{"formula": "ScInF₄", "sg": "C2/c, No. 15", "xc": "HSE", "calculated largest E_g near the Fermi energy [eV]": 3.838, "calculated HOMO-LUMO gap [eV]": 3.838}
{"formula": "YSc4AlN6", "sg": "C2/m", "case": "(100) surface, 14.2 Å film", "xc": "mTASK", "remark": "doubtful: the cell's symmetry or starting geometry may have kept it from a lower structure", "calculated minimum direct band gap [eV]": 0.920}
{"formula": "OsRuRh8", "sg": "P2/m", "xc": "TM", "atomic volume [Å^3/atom]": 13.7}
{"formula": "CaMg₂S₃", "sg": "Immm, No. 71", "case": "neutral vacancy on the Ca sublattice, relative to the pure elements, supercell of 30 atoms", "xc": "r²SCAN", "ΔE_f [eV]": 7.60}
{"formula": "Y₂Si₂O₇", "sg": "P2₁/m, No. 11", "case": "W dopant on an Y site, substitution level 1/8", "xc": "rMS-RPBEl", "remark": "doubtful: it includes the strain energy of another functional's geometry", "ΔE_sub [eV]": 8.81}
{"formula": "ScPd₆Ga₂", "sg": "C2/m, No. 12", "case": "(110) surface plane, thickness t = 7.7 Å", "xc": "GGA-PBEsol", "electronic DOS in a window of about ±0.2 eV centered on the Fermi energy [states/eV per atom]": 0.525}
{"formula": "Mn₂Fe₃Al₃", "sg": "Immm, No. 71", "case": "(010) surface plane, thickness t = 3.9 Å", "xc": "GGA-PBEsol", "remark": "doubtful", "WF [eV]": 4.65}
{"formula": "CrSeBr", "sg": "P3m1", "case": "sheet, 1 layer", "xc": "rVV10+SOC", "magnetic moment [Bohr magnetons per atom]": 1.00}
{"formula": "In7GaP4As4", "sg": "Pmm2", "case": "S substituting for As (next to 4 In), 1 in 8", "xc": "r²SCAN", "remark": "doubtful", "ΔE_sub [eV]": -0.14}
{"formula": "K2NaCuF6", "sg": "Fm-3m", "case": "Au substituting for Cu, 1 in 4", "xc": "optB88-vdW", "remark": "doubtful: it includes the strain energy of another functional's geometry", "ΔE_sub [eV]": 2.61}
{"formula": "chalcopyrite-type ZnSnP₂", "case": "Ag dopant on a Sn site, substitution level 1/8", "xc": "HSE", "calculated largest E_g near the Fermi energy [eV]": 1.249, "calculated HOMO-LUMO gap [eV]": 0.000, "experiment": "undoped ZnSnP2 (I-42d): band gap = 1.66 eV"}
{"formula": "SrRhO6At", "sg": "P312", "case": "(11-20) surface, 5.4 Å film", "xc": "HSE", "E_vac − E_VBM [eV]": 6.41}
{"formula": "Mg₂Ag₄SnGeSe₈", "sg": "C2, No. 5", "xc": "PBE0", "remark": "doubtful: it includes the strain energy of another functional's geometry", "excess enthalpy over a mechanical mixture of I4̄ MgAg₂GeSe₄ and I4̄ MgAg₂SnSe₄ [meV atom⁻¹]": 2.402}
{"formula": "VRh₆Ga", "sg": "P4/mmm, No. 123", "xc": "HISS", "electronic DOS in a window of about ±0.4 eV centered on the Fermi energy [states/eV per atom]": 0.436}
{"formula": "A15 Nb₃Si", "case": "Ga dopant on a Si site, substitution level 1/8", "xc": "r²SCAN", "electronic DOS in a window of about ±0.4 eV centered on the Fermi energy [states/eV per atom]": 1.026}
{"formula": "Hg₆TeS₅", "sg": "P1, No. 1", "xc": "r²SCAN", "calculated band gap [eV]": 1.06}
{"formula": "Hf₂VCN₂", "sg": "P3m1, No. 156", "xc": "r²SCAN", "formation energy [eV per atom]": -1.42}
{"formula": "NiCu₈", "sg": "I4/mmm, No. 139", "xc": "r²SCAN", "a-axis length [Å]": 7.555, "c [Å]": 3.573, "density [g cm⁻³]": 9.235, "mean nearest-neighbour distance [Å]": 2.505, "mean separation ⟨d⟩ between copper and its 12 closest neighbors [Å]": 2.522}
{"formula": "Ca₂Pt₃PdGe₄", "sg": "C222, No. 21", "xc": "r²SCAN", "electronic DOS in a window of about ±0.4 eV centered on the Fermi energy [states/eV per atom]": 0.436}
{"formula": "Ti2MoC2Si", "sg": "P3m1", "xc": "mBEEF", "electronic DOS in a window of about ±0.4 eV centered on the Fermi energy [states/eV per atom]": 0.394}
{"formula": "WZ GaAs", "case": "Ni dopant on a Ga site, substitution level 1/18", "xc": "SevenNet-l3i5 (machine-learned potential)", "ΔE_sub [eV]": 1.17}
{"formula": "WFe₂Al", "sg": "P4/mmm, No. 123", "case": "(110) surface plane, thickness t = 12.1 Å", "xc": "r²SCAN", "surface energy σ [J m⁻²]": 2.66}
{"formula": "Ta₂Sn₃S₂Se₈", "sg": "P3m1, No. 156", "xc": "HSE03", "electronic DOS in a window of about ±0.4 eV centered on the Fermi energy [states/eV per atom]": 0.275}
{"formula": "BaSi₂", "sg": "P6/mmm, No. 191", "case": "Cr dopant on a Si site, substitution level 1/24", "xc": "GGA-PBEsol", "remark": "doubtful", "ΔE_sub [eV]": 1.02}